Computed values

* CsYbCoS3 in Cmcm, neutral V(S) center (next to 2 Co), 36-atom cell: DFT-PBEsol (remark: 4f moments left out) average DOS within approximately ±0.4 eV of the Fermi level 0.632 states/eV per atom, near-E_F spin polarization -10.73 %, net magnetic moment of the simulation cell (spin only) 8.656 μB, largest local magnetic moment (spin contribution) 1.754 μB
* Zr3C2Si in P6_3/mmc, neutral V(Si) center, 36-atom cell: DFT-PBEsol average DOS within approximately ±0.4 eV of the Fermi level 0.316 states/eV per atom
* Ti5CrN6 in C2/m: DFT-HSE06 (remark: not the ground state) average DOS within approximately ±0.4 eV of the Fermi level 0.269 states/eV per atom, near-E_F spin polarization -9.11 %, largest local magnetic moment (spin contribution) 2.423 μB
* Ca2Rh2In7Sn in Cm, far pair: DFT-r2SCAN average DOS within approximately ±0.4 eV of the Fermi level 0.247 states/eV per atom
* Ti4ZnN2 in Cmcm, neutral Zn(Ti) center (14-fold site), 42-atom cell: DFT-PBEsol average DOS within approximately ±0.4 eV of the Fermi level 0.480 states/eV per atom
* In5AlAs3Sb3 in Amm2, Sn substituting for As (next to 6 In), 1 in 12: SOGGA11 average DOS within approximately ±0.4 eV of the Fermi level 0.357 states/eV per atom
* TiV3In2C2 in P3m1: BEEF-vdW average DOS within approximately ±0.4 eV of the Fermi level 0.644 states/eV per atom
* triclinic niobium trisulfide, Zr(Nb) center (site 1 of 2), 1 in 8: rVV10 average DOS within approximately ±0.4 eV of the Fermi level 0.239 states/eV per atom
* CuMnFe4O8 in F-43m, neutral Li interstitial, 28-atom cell: DFT-PBEsol average DOS within approximately ±0.4 eV of the Fermi level 0.728 states/eV per atom, near-E_F spin polarization -73.57 %, net magnetic moment of the simulation cell (spin only) 19 μB, largest local magnetic moment (spin contribution) 3.549 μB
* Si11C in P-4m2, P(Si) center (site 4 of 6), 1 in 44: GFN1-xTB (tight binding) average DOS within approximately ±0.4 eV of the Fermi level 0.172 states/eV per atom
* anti-ThCr2Si2-type La2BiO2, Nb(La) center, 1 in 10: BLYP average DOS within approximately ±0.4 eV of the Fermi level 0.314 states/eV per atom
* Pt4SSe5Te2 in P3m1: optB88-vdW average DOS within approximately ±0.4 eV of the Fermi level 0.312 states/eV per atom
* La2Ni4GeP3 in P4mm, neutral P(Ni) center (next to 2 Ge and 2 P), 30-atom cell: DFT-HSE06 average DOS within approximately ±0.4 eV of the Fermi level 0.281 states/eV per atom
* manganese distannide in I4/mcm, Ru(Mn) center, 25% Ru: DFT-r2SCAN average DOS within approximately ±0.4 eV of the Fermi level 0.428 states/eV per atom, near-E_F spin polarization -15.07 %, net magnetic moment of the simulation cell (spin only) 8.46 μB, largest local magnetic moment (spin contribution) 3.430 μB
* Sr2MgAg in P4/mmm: DFT-PBEsol average DOS within approximately ±0.4 eV of the Fermi level 0.803 states/eV per atom
* Nb2C in P-3m1, Cu substituting for Nb, 1 in 18: SG4 average DOS within approximately ±0.4 eV of the Fermi level 0.476 states/eV per atom